Calculated properties

Task: estimate the r2SCAN+rVV10//rev-vdW-DF2 result for the reaction CH3CH2I* → C2H5* + I* on Ru(0001) precovered with 1.3 cod per nm² (1.59 nm² cell, cod: 1,5-cyclooctadiene) (remark: the same calculation in rev-vdW-DF2 missed its lab check on clean surfaces' barriers; any barrier to entering the layer is left out; further bonds break past the saddle).
Answer: transition-state energy referenced to the vapor-phase reactant -1.28 eV

Q: What does rev-vdW-DF2 give for (CH3)3CNH2* → CH3C(CH2)(CH3)NH2* + H* on Ir(111) already carrying 2.9 × 10¹⁴ CH2CHCH2/cm² (A = 1.03 nm²) (remark: this method missed its lab check on clean surfaces' barriers; any barrier to entering the layer is left out)?
A: The transition-state energy referenced to the vapor-phase reactant is -0.41 eV.

Task: estimate the r2SCAN+rVV10//rev-vdW-DF2 result for the reaction Al(CH3)2Cl* → Al(CH3)Cl* + CH3* on Al-terminated γ-TiAl(110) precovered with 17.5 F per nm² (A = 1.37 nm²) (remark: the same calculation in rev-vdW-DF2 missed its lab check on clean surfaces' barriers; the layer has a lower arrangement that the search missed; the barrier may be too high, as the path starts above the reactants' lowest state; the surface itself rearranges; the search may have missed a lower arrangement of the layer; may include a further rebuilding of the surface; any barrier to entering the layer is left out; DFT didn't follow the whole path; the slab's lower magnetic state isn't used).
Answer: transition-state energy referenced to the vapor-phase reactant -0.26 eV

Task: estimate the RPBE//rev-vdW-DF2 result for Si3H8* scission to SiH3SiH2SiH2* + H* over Ni-terminated δ-phase Ni2Si (100) (lattice axes b < a < c) carrying 2.9 preadsorbed PF3 per nm² (A = 1.05 nm²) (remark: the layer rearranges into a higher form than its reference, and a lower one may exist).
Answer: transition-state energy referenced to the vapor-phase reactant -1.15 eV and difference in gas-referenced transition-state energy between the covered and clean surfaces (covered − clean) 1.04 eV

Task: estimate the optB88-vdW//rev-vdW-DF2 result for the reaction HCOOH* → HCO* + OH* on Rh(111) precovered with 1.3 hfac per nm² (1.57 nm² cell, hfac: hexafluoroacetylacetonate) (remark: the same calculation in rev-vdW-DF2 missed its lab check on clean surfaces' barriers; the barrier may be too high, as the path starts above the reactants' lowest state; any barrier to entering the layer is left out).
Answer: transition-state energy referenced to the vapor-phase reactant -0.39 eV

Q: What does rev-vdW-DF2 give for the reaction TaF5* → TaF4* + F* on Al-terminated Al3Ta(110) precovered with 17.2 H per nm² (1.4 nm² cell) (remark: this method missed its lab check on clean surfaces' barriers; the surface itself rearranges; the search may have missed a lower arrangement of the layer; may include a further rebuilding of the surface; any barrier to entering the layer is left out)?
A: The transition-state energy referenced to the vapor-phase reactant is -0.71 eV.

Q: What does optB88-vdW//rev-vdW-DF2 give for the reaction Co(EtCp)2* → Co(cyclo[C(CHCH3)CHCHCHCH])(EtCp)* + H* on Si-terminated CoSi2(111) precovered with 8.1 H per nm² (A = 1.49 nm²) (remark: the same calculation in rev-vdW-DF2 missed its lab check on clean surfaces' barriers; the layer has a lower arrangement that the search missed; any barrier to entering the layer is left out)?
A: The transition-state energy referenced to the vapor-phase reactant is -0.38 eV.

Q: What does RPBE//rev-vdW-DF2 give for the dissociation of adsorbed MoOCl4 into adsorbed MoOCl3 and Cl on Cl-precovered Mo(321) (7.2 Cl atoms per nm²) (A = 1.11 nm²) (remark: the saddle has no imaginary mode on a rigid slab; the layer rearranges into a higher form than its reference, and a lower one may exist; any barrier to entering the layer is left out)?
A: The transition-state energy referenced to the vapor-phase reactant is 0.70 eV.

Q: What does optB88-vdW//rev-vdW-DF2 give for the reaction Si3H8* → SiH3SiHSiH3* + H* on Si-terminated C54-TiSi2(111) precovered with 3.9 (Cp) per nm² (1.82 nm² cell) (remark: the same calculation in rev-vdW-DF2 missed its lab check on clean surfaces' barriers; the layer has a lower arrangement that the search missed; the surface itself rearranges; the layer rearranges into a higher form than its reference, and a lower one may exist; the barrier may be too low, as DFT didn't follow the whole path)?
A: The transition-state energy referenced to the vapor-phase reactant is 1.48 eV.

Q: What does r2SCAN+rVV10//rev-vdW-DF2 give for the decomposition of adsorbed WOCl4 to adsorbed WCl4 and adsorbed O on silicon-terminated tetragonal WSi2(112) with 12.1 preadsorbed oxygen atoms per square nanometer (A = 1.24 nm²) (remark: the same calculation in rev-vdW-DF2 missed its lab check on clean surfaces' barriers; the barrier may be far too high, as the path may not begin at the reactant's lowest pose; the surface itself rearranges; the layer rearranges into a higher form than its reference, and a lower one may exist; may include a further rebuilding of the surface)?
A: The transition-state energy referenced to the vapor-phase reactant is 0.08 eV.

Task: estimate the RPBE//rev-vdW-DF2 result for HCl(ads) → Cl(ads) + H(ads) on RuAl(100) (Al termination) with 5.6 Cl nm⁻² preadsorbed (A = 1.07 nm²) (remark: the search may have missed a lower arrangement of the layer; any barrier to entering the layer is left out).
Answer: transition-state energy referenced to the vapor-phase reactant 0.16 eV

Task: estimate the RPBE//rev-vdW-DF2 result for the dissociation of adsorbed SiI3N(CH3)2 into adsorbed N(CH3)2 and SiI3 on Si-terminated hexagonal MoSi2(10-11).
Answer: transition-state energy referenced to the vapor-phase reactant 1.88 eV

Task: estimate the r2SCAN+rVV10//rev-vdW-DF2 result for loss of CH3CH(CH2)CH3 from cyclopentadienyl Al(CH3CH(CH2)CH3)2(Cp)* to give Al(CH3CH(CH2)CH3)(Cp)* and CH3CH(CH2)CH3* on the Al termination of Ni2Al3(10-11) (remark: the same calculation in rev-vdW-DF2 missed its lab check).
Answer: transition-state energy referenced to the vapor-phase reactant -1.79 eV

Task: estimate the RPBE//rev-vdW-DF2 result for the reaction AlH3(N(CH3)3)* → AlH2(N(CH3)3)* + H* on Al-terminated Al3Ti(110) precovered with 3.6 N(CH3)2 per nm² (1.4 nm² cell) (remark: the layer rearranges into a higher form than its reference, and a lower one may exist; any barrier to entering the layer is left out).
Answer: transition-state energy referenced to the vapor-phase reactant 1.18 eV

Task: estimate the RPBE//rev-vdW-DF2 result for the reaction Ni(CH2CHCH2)2* → Ni(CH2CHCH2)* + CH2CHCH2* on Al/Ni-terminated NiAl(110) precovered with 10.7 H per nm² (0.94 nm² cell) (remark: the layer rearranges into a higher form than its reference, and a lower one may exist; the top lies below the separated reactants or products).
Answer: transition-state energy referenced to the vapor-phase reactant 0.73 eV and difference in gas-referenced transition-state energy between the covered and clean surfaces (covered − clean) 0.24 eV

Q: What does r2SCAN+rVV10//rev-vdW-DF2 give for SiH3N(CH3)2* scission to SiH2N(CH3)2* + H* on Si-terminated RhSi (011) (MnP structure type, axis convention b < a < c) precovered by 20.2 Rh nm⁻² (A = 1.58 nm²) (remark: the same calculation in rev-vdW-DF2 missed its lab check on clean surfaces' barriers; the path may rise further; only an estimate, as no saddle converged; a reactant or product has no intact minimum)?
A: The transition-state energy referenced to the vapor-phase reactant is -0.66 eV.